First-principles data

Crystal, Space group, Case, Functional, Specific surface energy [J/m2]
PtBiS(001), "P2_13, no. 198", 6.3 Å thick layer, r2SCAN meta-GGA, 0.5